Simulation summary

formula & space group & theory & computed band gap Eg [eV] \\
\hline
NiAg2F4 & Pbam, No. 55 & HSE06 hybrid DFT & 2.89 \\
Ag2CuPO4 & C2/c & r2SCAN+rVV10 & 0.00 \\
CrInBr7 & P-1, No. 2 & r2SCAN+U+rVV10 & 1.88 \\
Be2B2O5 & P21, No. 4 & HSE06 hybrid DFT & 10.00 \\